1. gallium nitride with an amorphous La<sub>0.7</sub>Si<sub>0.3</sub>ON<sub>0.43</sub> overlayer: dielectric-dependent PBE0 (remark: a learned potential made the glass) calculated insulator gap 4.089 eV
2. amorphous Hf0.6La0.4O1.31N0.33 on GaN: dielectric-dependent PBE0 (remark: a learned potential made the glass) calculated insulator gap 4.414 eV
3. silicon with an amorphous ScN<sub>0.14</sub>O<sub>1.29</sub> overlayer: dielectric-dependent PBE0 (remark: a learned potential made the glass; this method failed its lab check) calculated insulator gap 5.055 eV
4. amorphous Mg2Ta2O7 on GaN: dielectric-dependent PBE0 (remark: a learned potential made the glass) calculated insulator gap 6.292 eV
5. gallium nitride with an amorphous Zn<sub>0.7</sub>Ti<sub>0.3</sub>O<sub>1.3</sub> overlayer: dielectric-dependent PBE0 (remark: a learned potential made the glass) calculated insulator gap 4.428 eV
6. gallium nitride with an amorphous Sr<sub>0.7</sub>Ga<sub>0.3</sub>O<sub>1.15</sub> overlayer: dielectric-dependent PBE0 (remark: a learned potential made the glass) calculated insulator gap 4.998 eV
7. SiGe<sub>3</sub> with an amorphous Y<sub>0.7</sub>Si<sub>0.3</sub>O<sub>1.41</sub>N<sub>0.16</sub> overlayer: dielectric-dependent PBE0 (remark: a learned potential made the glass; this method failed its lab check) calculated insulator gap 5.708 eV
8. 4H-SiC with an amorphous Ga<sub>0.8</sub>Ti<sub>0.2</sub>O<sub>1.6</sub> overlayer: dielectric-dependent PBE0 (remark: a learned potential made the glass) calculated insulator gap 5.013 eV
9. gallium nitride with an amorphous Si<sub>0.2</sub>Ti<sub>0.8</sub>O<sub>2</sub> overlayer: dielectric-dependent PBE0 (remark: a learned potential made the glass) calculated insulator gap 5.254 eV
10. InGaAs<sub>2</sub> with an amorphous Nb<sub>2</sub>Ti<sub>2</sub>O<sub>9</sub> overlayer: dielectric-dependent PBE0 (remark: a learned potential made the glass; this method failed its lab check) calculated insulator gap 5.161 eV
11. indium arsenide with an amorphous AlN<sub>0.78</sub>O<sub>0.33</sub> overlayer: dielectric-dependent PBE0 (remark: a learned potential made the glass; this method failed its lab check) calculated insulator gap 4.364 eV
12. germanium with an amorphous scandium oxide overlayer: dielectric-dependent PBE0 (remark: a learned potential made the glass; this method failed its lab check) calculated insulator gap 5.777 eV
13. germanium with an amorphous Zr<sub>0.8</sub>Sc<sub>0.2</sub>O<sub>1.9</sub> overlayer: dielectric-dependent PBE0 (remark: a learned potential made the glass; this method failed its lab check) calculated insulator gap 5.725 eV
14. gallium nitride with an amorphous lanthanum disilicate overlayer: dielectric-dependent PBE0 (remark: a learned potential made the glass) calculated insulator gap 6.752 eV
15. gallium nitride with an amorphous Pr<sub>0.9</sub>Sc<sub>0.1</sub>O<sub>1.5</sub> overlayer: dielectric-dependent PBE0 (remark: a learned potential made the glass; 4f levels left out) calculated insulator gap 4.959 eV
16. SiGe with an amorphous Sc<sub>0.6</sub>Ti<sub>0.4</sub>O<sub>1.7</sub> overlayer: dielectric-dependent PBE0 (remark: a learned potential made the glass; this method failed its lab check) calculated insulator gap 5.233 eV
17. ML tungsten diselenide with an amorphous Si<sub>0.7</sub>Zr<sub>0.3</sub>O<sub>1.45</sub>N<sub>0.36</sub> overlayer: dielectric-dependent PBE0 (remark: a learned potential made the glass; this method failed its lab check) calculated insulator gap 6.489 eV
18. ML tungsten diselenide with an amorphous GaTbO<sub>3</sub> overlayer: dielectric-dependent PBE0 (remark: a learned potential made the glass; this method failed its lab check; 4f levels left out) calculated insulator gap 5.194 eV
19. 4H-SiC with an amorphous P<sub>0.6</sub>Hf<sub>0.4</sub>O<sub>2.3</sub> overlayer: dielectric-dependent PBE0 (remark: a learned potential made the glass) calculated insulator gap 8.503 eV
20. ML tungsten disulfide with an amorphous Sc<sub>0.8</sub>Si<sub>0.2</sub>O<sub>1.6</sub> overlayer: dielectric-dependent PBE0 (remark: a learned potential made the glass; this method failed its lab check) calculated insulator gap 6.485 eV
21. amorphous Zr0.9Er0.1O1.67N0.19 on GaN: dielectric-dependent PBE0 (remark: a learned potential made the glass; 4f levels left out) calculated insulator gap 4.597 eV
22. germanium with an amorphous Ti<sub>0.4</sub>Si<sub>0.6</sub>O<sub>2</sub> overlayer: dielectric-dependent PBE0 (remark: a learned potential made the glass; this method failed its lab check) calculated insulator gap 7.066 eV
23. silicon with an amorphous Al<sub>0.6</sub>Ta<sub>0.4</sub>O<sub>1.9</sub> overlayer: dielectric-dependent PBE0 (remark: a learned potential made the glass; this method failed its lab check) calculated insulator gap 6.488 eV
24. ML molybdenum disulfide with an amorphous Y<sub>0.7</sub>Ta<sub>0.3</sub>O<sub>1.31</sub>N<sub>0.33</sub> overlayer: dielectric-dependent PBE0 (remark: a learned potential made the glass; this method failed its lab check) calculated insulator gap 4.921 eV
25. amorphous Ga0.9Ti0.1O1.13N0.28 on Ge: dielectric-dependent PBE0 (remark: a learned potential made the glass; this method failed its lab check) calculated insulator gap 3.961 eV
26. amorphous Lu0.6Si0.4O1.7 on 4H-SiC: dielectric-dependent PBE0 (remark: a learned potential made the glass) calculated insulator gap 6.796 eV
27. silicon with an amorphous La<sub>0.7</sub>Si<sub>0.3</sub>O<sub>1.65</sub> overlayer: dielectric-dependent PBE0 (remark: a learned potential made the glass; this method failed its lab check) calculated insulator gap 6.039 eV
28. InGaAs<sub>2</sub> with an amorphous Si<sub>0.4</sub>Zr<sub>0.6</sub>O<sub>2</sub> overlayer: dielectric-dependent PBE0 (remark: a learned potential made the glass; this method failed its lab check) calculated insulator gap 6.727 eV
29. gallium nitride with an amorphous Nb<sub>0.9</sub>La<sub>0.1</sub>O<sub>2.4</sub> overlayer: dielectric-dependent PBE0 (remark: a learned potential made the glass) calculated insulator gap 5.283 eV
30. germanium with an amorphous Nb<sub>0.9</sub>Hf<sub>0.1</sub>O<sub>2.45</sub> overlayer: dielectric-dependent PBE0 (remark: a learned potential made the glass; this method failed its lab check) calculated insulator gap 5.354 eV
31. 4H-SiC with an amorphous La<sub>0.8</sub>Hf<sub>0.2</sub>O<sub>0.97</sub>N<sub>0.42</sub> overlayer: dielectric-dependent PBE0 (remark: a learned potential made the glass) calculated insulator gap 3.364 eV
32. ML tungsten diselenide with an amorphous YN<sub>0.27</sub>O<sub>1.09</sub> overlayer: dielectric-dependent PBE0 (remark: a learned potential made the glass; this method failed its lab check) calculated insulator gap 3.799 eV